Simulation summary

r2SCAN+rVV10 with HSE06 band edges gives an interstitial fluorine atom in AlGaSb2 (P-4m2) (ordered alloy, under the most favorable growth conditions for the defect, Δμ_F = -5.06 eV relative to the elemental phase) (remark: a lower state may be missing; not checked against measurements) a formation energy with Fermi level at valence band top (charge +1) of 2.14 eV, a formation energy with Fermi level at valence band top (charge -1) of 2.29 eV and a formation energy with Fermi level in mid gap of 1.74 eV.
RPBE ΔSCF on r2SCAN+rVV10 geometries predicts that a Cl atom (bonded to 3 W of the surface) of the adsorbed product of the step TiCl4 → TiCl3* + Cl* on W(110) surface with a 1/2 ML (2×1) oxygen overlayer in threefold sites (at a coverage of 0.88/nm²) (remark: its lab check passed, but had no case like this; the product may have lower forms) has a core-level Cl 2p3/2 binding energy (from the Fermi level, calibrated to one measured line) of 199.11 eV.
r2SCAN+rVV10 gives the reaction H(g) → H(surface) on ZrN (100) surface, bare before adsorption, with 4.8 × 10¹⁴ H atoms/cm² adsorbed (cell area 0.84 nm²) (remark: not checked against measurements; a rebuilt layer, which a real surface needn't reach) a mean reaction energy (from zero up to this coverage) of -2.48 eV.
ωB97M-V/SMD//B3LYP-D4 gives transition state 2 for aqueous-phase rupture of the Ge–Si bond by H₂O with H3PO4 assistance in a GeH(OH)2-SiH3 cluster representing SiGe (3 further explicit waters, etchant at 1 mol/L, direct path with no adduct; at this point: 2 H transfers) an intrinsic atomic orbital charge on the central Ge of 1.51 e and an intrinsic atomic orbital charge on the leaving Si of -0.04 e.
DD-PBE0 gives one N atom replacing one O atom in amorphous Ga-Zn oxide (Ga:Zn atomic ratio 1:1) (3-fold O site, pre-defect bonds to Ga of 1.85/1.86/1.87 Å) (remark: a learned potential made the glass; not checked against measurements, and a related check on crystals missed; a single hole may be bound too weakly; one site in one model) an effective correlation energy U of 0.31 eV.
r2SCAN+rVV10 predicts that a Pca2_1 ZrO2 (100) slab in vacuum (6 cation layers) (Ps ∥ c, clean 1×2 surface supercell, 1 Zn_Zr and 1 V_O per 51 Å² cell, placed in the central layers) (remark: not checked against measurements; the doped film is only metastable) has a mean change on doping in the bond vectors of cation layer 1 (counted from the surface, mean of both faces) of 0.16 Å, a mean change on doping in the bond vectors of cation layer 2 (counted from the surface, mean of both faces) of 0.21 Å and a mean change on doping in the bond vectors of cation layer 3 (counted from the surface, mean of both faces) of 0.23 Å.
LAK on r2SCAN geometries gives an H atom (neighbours Ga at 1.62 Å (which has 3 O), Zn at 1.81 Å (3 O); nearest O at 2.71 and 2.75 Å) at an O vacancy holding two H (charge 0; as two H on metals; the missing O was bonded to 2 Ga and 1 Zn; nearest metals Ga at 1.8 Å, Zn at 2.0 Å, Ga at 2.8 Å, Zn at 3.2 Å and Zn at 3.3 Å) in Ga-Zn-O in the amorphous phase (Ga:Zn at. ratio 1:5) (remark: such values missed their lab check, which had only other elements; a learned potential made the glass; includes a lasting rearrangement of the glass) a quadrupole coupling C_Q of ²H of 0.067 MHz and a field-gradient asymmetry η of 0.36.
DD-r2SCAN predicts that Hf on Si's site next to a vacancy of N in β-Si3N4 (P63/m) (on the N site with 3 Si neighbours at a mean 1.73 Å, net spin 0 μB at charge +3 and 1 μB at charge +2, in a metastable form at charge +2) (remark: one charge is never the lowest (negative U); such values missed their lab check) has a relaxation energy (charge +3, from the geometry of charge +2) of 1.53 eV and a relaxation energy (charge +2, from the geometry of charge +3) of 1.77 eV.